First-principles data

1. clean TiN(100), C atom (bonded to 3 H and C; 2.8 Å above the adsorbate-free surface's top heavy atom; one of 2 alike) of intact adsorbed tBuCOOH, areal coverage of 0.86 per square nanometer: r2SCAN ΔSCF on r2SCAN+rVV10 geometries (remark: not checked against measurements; at best metastable, as a reacted form is lower; the hole is probably overscreened in this small cell) core-level C 1s binding-energy shift (relative to C bonded to 3 H and C in gaseous tBuCOOH, a mean over 3 such atoms, after adding the adsorbate-free surface's work function) -1.99 eV, final-state (screening) part of the C 1s shift (relative to C bonded to 3 H and C in gaseous tBuCOOH, a mean over 3 such atoms, after adding the adsorbate-free surface's work function) -1.98 eV
2. clean Ir(111), surface Ir atom (bonded to 9 Ir, and to Nb of the adsorbate; level with the adsorbate-free surface's top heavy atom) beside intact adsorbed NbCl5, areal coverage of 0.98 per square nanometer: r2SCAN+rVV10 shortest Ir-Ir bond distance 2.68 Å, length of the longest iridium–iridium bond 2.82 Å, r(Ir_surf–Nb_ads) 2.48 Å
3. monoclinic HfO₂ (space group P2₁/c), calcium–sulfur complex (CaHf–SO), charge state -2, at the O site coordinated by 3 Hf at 2.04–2.14 Å: DFT (r2SCAN) (remark: such values missed their lab check) O 1s BE(defective) − BE(pristine), initial state only, single atom, higher-valued of 2 kinds of site at 3.4 Å from the defect centre -0.49 eV, initial-state O 1s ΔBE referenced to the defect-free host (1 atom, distance to defect center 3.5 Å, algebraic minimum over 2 nonequivalent sites at that distance) -0.80 eV, O 1s BE(defective) − BE(pristine), initial state only, single atom, higher-valued of 2 kinds of site at 3.5 Å from the defect centre -0.48 eV, initial-state O 1s ΔBE referenced to the defect-free host (1 atom, distance to defect center 3.9 Å, algebraic minimum over 2 nonequivalent sites at that distance) -0.56 eV, O 1s BE(defective) − BE(pristine), initial state only, single atom, higher-valued of 2 kinds of site at 3.9 Å from the defect centre -0.36 eV
4. unsupported 6-cation-layer Hf₀.₅Zr₀.₅O₂ (001) slab cleaved from the antipolar Pbca phase, hkl referred to a 10.0×5.2×5.1 Å cell, Hf/Zr alternating planes, clean surfaces, 1 Sr substituting Hf and 1 O vacancy per 53 Å², dopants in cation layer 2: r2SCAN on r2SCAN+rVV10 geometries (remark: the same calculation in r2SCAN+rVV10 missed its lab check; includes a lasting rearrangement of the host; the doped film is only metastable with the dopants in the middle; includes a rearrangement of a face with the dopants in the middle) segregation energy relative to the film centre, negative if favourable -1.275 eV per Sr
5. Mo (space group Im-3m), Ru-N pair (Ru on Mo's site and interstitial N), 108-site supercell: RPBE on rescaled r2SCAN geometries (remark: not checked against measurements; the interaction reaches far, so further shells and periodic images may matter; only an order of magnitude, with no vibrational entropy) common logarithm of the equilibrium pair formation constant at 100 °C (pairs over the product of unbound solutes, each normalised per host atom, at infinite dilution) 3.2, common logarithm of the equilibrium pair formation constant at 400 °C (pairs over the product of unbound solutes, each normalised per host atom, at infinite dilution) 2.1
6. α-quartz SiO₂, hafnium–hafnium complex (HfSi–HfSi), charge +1, spin 1/2, about C1 symmetry, nucleus: O with 1 Si at 1.62 Å and 1 Hf at 1.93 Å, 2.47 Å from the atom with the most spin: PBEsol on HSE06 geometries ¹⁷O hyperfine coupling (Axx + Ayy + Azz)/3 -16.9 MHz, ¹⁷O dipolar hyperfine coupling T (A∥ = a_iso + 2T) -20.5 MHz, electric quadrupole interaction constant eQV_zz/h of O-17 -2.18 MHz, local spin population from Voronoi analysis 0.127 electrons
7. clean (11̄02) face of Al₂O₃ in the alpha phase, surface Al atom (bonded to 5 O, and to S of the adsorbate; level with the adsorbate-free surface's top heavy atom) beside reacted EtSH (split into C2H5S (on Al) and H (on O)), areal coverage of 0.82 per square nanometer: PBEsol ΔSCF on r2SCAN+rVV10 geometries (remark: its lab check passed, but had no case like this; other products may be lower) binding energy offset of the aluminum 2p3/2 photoemission peak from the substrate's own peak -0.23 eV
8. hydrogen interstitial defect in amorphous In-Al-Zn oxide of metal composition In:Al:Zn = 3:1:2, q = -1, H attached to an O that binds In at 2.18 Å and 2.21 Å, with the second-nearest O 2.29 Å from H: DFT (r2SCAN) (remark: a learned potential made the glass; this method's wavenumbers just missed their lab check) harmonic ν(O-H) 3611 1/cm, O–H bond length 0.972 Å, Bader charge of the hydrogen atom 0.59 e
9. clean Au(111), ordered monolayer of the amine C12H27N (R-NH2 → RNH2*, R = dodecyl): optB88-vdW on rev-vdW-DF2 geometries (remark: this kind of calculation missed its lab check; without the herringbone reconstruction; at one density or more, not every molecule is bonded to the surface) grafting density giving the lowest per-molecule energy (of 3.92, 4.58 and 5.49) 5.49 molecules/nm²
10. GaSb, gallium–tellurium complex (GaSb–TeSb), charge state -1: DFT (r2SCAN) Bader partial charge q on one gallium atom lying 1.5 Å from the defect center 0.27 e, Bader partial charge q on one gallium atom lying 2.2 Å from the defect center 0.02 e, average Bader charge of 2 Ga atoms 3.2 Å from the defect center 0.22 e, average Bader charge of 2 Ga atoms 3.5 Å from the defect center 0.37 e, average Bader charge of 4 Sb atoms 3.7 Å from the defect center -0.33 e, Bader partial charge q on one gallium atom lying 4.4 Å from the defect center 0.22 e
11. reaction Si2H6* → 2 SiH3* on Ni-terminated δ-Ni2Si(100) (axes b < a < c) precovered with 2.9 PF3 per nm², 1.05 nm² surface supercell: r2SCAN+rVV10//rev-vdW-DF2 (remark: the same calculation in rev-vdW-DF2 missed its lab check on clean surfaces' barriers; the barrier may be too high, as the path starts above the reactants' lowest state; the saddle has no imaginary mode on a rigid slab; the layer rearranges into a higher form than its reference, and a lower one may exist; the barrier may be too low, as DFT didn't follow the whole path; an earlier saddle may be higher) energy of the activated complex relative to the reactant in the gas phase -2.21 eV
12. the gas-phase abstraction Ru(cymene)(chd) + CH3 → Ru(cyclo[C(CH(CH2)(CH3))CHCHC(CH3)CHCH])(chd) + CH4, chd: 1,3-cyclohexadiene, cymene: p-cymene: ωB97M-V//ωB97X-D3(BJ) Eckart-barrier tunneling enhancement factor at the highest saddle point at 100 °C 13, Eckart-barrier tunneling enhancement factor at the highest saddle point at 200 °C 4.3, Eckart-barrier tunneling enhancement factor at the highest saddle point at 300 °C 2.6, Eckart-barrier tunneling enhancement factor at the highest saddle point at 400 °C 2